{"formula": "rhombohedral Ga3AlCd4As4S4", "sg": "No. 160", "xc": "r²SCAN", "cell volume per atom [Å^3/atom]": 24}
{"formula": "tetragonal copper indium aluminum selenide (Cu2InAlSe4)", "sg": "No. 121", "case": "(100) slab, film thickness 14.2 Å", "xc": "r²SCAN", "computed lowest direct bandgap [eV]": 0.685}
{"formula": "Ag2TlInS4", "sg": "I-4", "xc": "BEEF-vdW", "isotropic aggregate VS [km s⁻¹]": 1.577, "Debye characteristic temperature from elastic data [K]": 177.2}
{"formula": "orthorhombic intermetallic Y6Au5Sn (010)", "sg": "No. 65", "case": "film thickness 15.2 Å", "xc": "HSE06", "computed energy gap [eV]": 0.0}